First-principles data

When a zinc-blende Sn<sub>0.5</sub>Ge<sub>0.5</sub>(110) slab (slab thickness 6.5 Å, H-passivated) is calculated with PBE+D3(BJ), the ionization potential is 4.60 eV.